{"formula": "BiLaO2Br2", "sg": "P4mm", "xc": "evGW0@r²SCAN", "median energy of the optical transitions [eV]": 7.821}
{"formula": "FeCuSb", "sg": "P4/nmm", "case": "(100) facet, film thickness 9.6 Å", "xc": "r²SCAN+rVV10", "net moment [μB/atom]": 0.95}